Simulation summary

[r2SCAN] Ca2Cu3ZnSi4 in #115: reflectance trough wavelength = 710 nm, reflectance R(λ_dip) = 42 %
[r2SCAN] SrIrAs in #109: reflectance trough wavelength = 650 nm, reflectance R(λ_dip) = 45 %
[r2SCAN] PbPd2O4 in I41/a: reflectance trough wavelength = 430 nm, reflectance R(λ_dip) = 28 %
[r2SCAN] ErS2 in #129: reflectance trough wavelength = 430 nm, reflectance R(λ_dip) = 13 %